At the PBE level, Na3LiH4 (Pm-3m) (remark: doubtful: it includes the strain energy of another functional's geometry) shows an alloy formation enthalpy from the Fm-3m parent compounds LiH and NaH of 43.44 meV/atom.